ordered AlAs0.8Sb0.2 (I-4, No. 82) / PET-OMat-S (machine-learned potential) / lowest zone-center optical phonon frequency (negative if imaginary) 97.55 1/cm / mean phonon thermal conductivity κ_ph at a temperature of 300 K 36.68 W m-1 K-1 / phonon thermal conductivity κ_ph in the plane normal to c at 300 K 36.97 W m-1 K-1 / c-axis lattice thermal conductivity at 300 K 36.10 W m-1 K-1 / isotropic average of the lattice thermal conductivity tensor at 300 K in the absence of isotopic disorder 37.02 W m-1 K-1
strontium peroxide (Immm, No. 71), uniaxially strained by +1% along [100] / r2SCAN / lowest zone-center optical phonon frequency (negative if imaginary) 182.6 1/cm
Co2NiSn4 (R-3m, No. 166) / r2SCAN / lowest zone-center optical phonon frequency (negative if imaginary) 96.19 1/cm
Mn2Mo (I4/mmm, No. 139) / PET-OMat-S (machine-learned potential) / lowest zone-center optical phonon frequency (negative if imaginary) 173.2 1/cm
Al2B6Ga (R-3m, No. 166) / LDA / lowest zone-center optical phonon frequency (negative if imaginary) 152.7 1/cm
MoSiY (P4/nmm, No. 129) / SevenNet-l3i5 (machine-learned potential) / lowest zone-center optical phonon frequency (negative if imaginary) 117.8 1/cm
8H-SiC (P63mc), -1.5% uniaxial strain along [0001] / r2SCAN / lowest zone-center optical phonon frequency (negative if imaginary) 116.1 1/cm / mean phonon thermal conductivity κ_ph at a temperature of 300 K 371.4 W m-1 K-1 / phonon thermal conductivity κ_ph in the plane normal to c at 300 K 419.9 W m-1 K-1 / c-axis lattice thermal conductivity at 300 K 274.4 W m-1 K-1 / isotropic average of the lattice thermal conductivity tensor at 300 K in the absence of isotopic disorder 423.1 W m-1 K-1; vs expt.: unstrained SiC (6H, P63mc): thermal conductivity 4.9 W/(cm K), or 490 W/(m K) (in the basal plane, 298 K), thermal conductivity 273 W/(m K) (single crystal, along c, 300 K, semi-insulating); unstrained SiC (hexagonal (listed as wurtzite), P63mc): thermal conductivity 4.9 W/(cm K), or 490 W/(m K)
TaF4 (I4/mmm), -3% biaxial strain in the (001) plane, other dimensions held / rVV10 / lowest zone-center optical phonon frequency (negative if imaginary) 123.6 1/cm
Zn3InAl (P63mc) / PBEsol / lowest zone-center optical phonon frequency (negative if imaginary) 11.86 1/cm
Ca2Zn3O5 (R-3m) / PET-MAD-S 1.6 (machine-learned potential) / lowest zone-center optical phonon frequency (negative if imaginary) 72.22 1/cm / mean phonon thermal conductivity κ_ph at a temperature of 300 K 3.245 W m-1 K-1 / phonon thermal conductivity κ_ph in the plane normal to c at 300 K 3.413 W m-1 K-1 / c-axis lattice thermal conductivity at 300 K 2.910 W m-1 K-1 / isotropic average of the lattice thermal conductivity tensor at 300 K in the absence of isotopic disorder 3.262 W m-1 K-1
N4TeZn3 (I-42m, No. 121) / PBEsol / lowest zone-center optical phonon frequency (negative if imaginary) 139.8 1/cm
ZrPtSn (F-43m) / r2SCAN / lowest zone-center optical phonon frequency (negative if imaginary) 165.7 1/cm
ordered MgP0.5As1.5 (Cmc2_1, No. 36) / PBEsol / lowest zone-center optical phonon frequency (negative if imaginary) 33.99 1/cm
cubic antiperovskite Ca3GeO (Pm-3m, No. 221), uniaxially strained by +1.5% along [001] / LDA / lowest zone-center optical phonon frequency (negative if imaginary) 87.41 1/cm
MgPb6Se7 (I4/mmm, No. 139) / r2SCAN / lowest zone-center optical phonon frequency (negative if imaginary) -105.8 1/cm
ordered HgSe0.8Te0.2 (R3m, No. 160), uniaxially strained by -1.2% along [0001] / Stillinger-Weber (force field) / lowest zone-center optical phonon frequency (negative if imaginary) 24.32 1/cm
Au2InPd (I4/mmm, No. 139) / PET-OMat-S (machine-learned potential) / lowest zone-center optical phonon frequency (negative if imaginary) 53.45 1/cm
P2PbZn (I-42d, No. 122), (001) biaxial strain, ε = +1% / PBEsol / lowest zone-center optical phonon frequency (negative if imaginary) 59.83 1/cm
CoRhTa (P6_3/mmc, No. 194) / HSE06 / lowest zone-center optical phonon frequency (negative if imaginary) 73.02 1/cm
Cl2Pb2Te (R-3m, No. 166) / vdW-DF3-opt2 / lowest zone-center optical phonon frequency (negative if imaginary) 42.23 1/cm
Ag2V3 (I4/mmm, No. 139) / HSE06 / lowest zone-center optical phonon frequency (negative if imaginary) 77.48 1/cm
Cu3Au-type Ir3Nb, uniaxially strained by +3% along [110] / PET-MAD-S 1.6 (machine-learned potential) / lowest zone-center optical phonon frequency (negative if imaginary) 104.6 1/cm
Cs2H4Sr (I4/mmm, No. 139) / vdW-DF2 / lowest zone-center optical phonon frequency (negative if imaginary) 43.46 1/cm
AsGa6P3Sb2 (P3m1, No. 156) / r2SCAN / lowest zone-center optical phonon frequency (negative if imaginary) 36.27 1/cm / mean phonon thermal conductivity κ_ph at a temperature of 300 K 20.33 W m-1 K-1 / phonon thermal conductivity κ_ph in the plane normal to c at 300 K 24.37 W m-1 K-1 / isotropic average of the lattice thermal conductivity tensor at 300 K in the absence of isotopic disorder 20.82 W m-1 K-1